compound  symmetry  theory  energy of formation [eV per atom]
K4Ni2O5  P21/c  PBE+U  -1.32